Computed values

Within HISS, substitutional S on the Cl site (site 3 of 3) in rhenium(III) chloride in No. 166 (site fraction 1/18) (remark: doubtful: the cells may be in different spin or electronic states, so their differences needn't come from the stated change) is found to have a calculated largest energy gap near the Fermi level of 1.850 eV, a calculated energy separation between the highest filled and lowest empty states of 1.850 eV and a largest on-site spin moment of 0.930 μ_B.
Within rev-vdW-DF2, substitutional vanadium on the Nb site (next to 2 Au and 12 Nb) in Nb3Au2 in No. 139 (site fraction 1/15) is found to have a near-Fermi-level density of states (DOS, window half-width ≈ 0.4 eV) of 0.683 states/eV per atom.
Substitutional In on the Sn site in Sr2ZrSnO6 in No. 14 (site fraction 1/4) was studied in r2SCAN+rVV10, where its total spin magnetic moment of the cell equals 1 μ_B and its largest on-site spin moment equals 0.134 μ_B.
Within DFT (r2SCAN), substitutional In on the Hg site in AgHg2BS4 in No. 31 (site fraction 1/8) is found to have a ΔE_sub of -0.10 eV.